DFT results

Crystal & Symmetry & Method & Calculated VBM–CBM gap [eV] \\
\hline
Hf2NbMo3N6 & P-62m & PBEsol & 0.00 \\